DFT results

YGaP2 (P-4m2) by DFT-PBEsol => ΔE<sub>f</sub> -0.56 eV atom⁻¹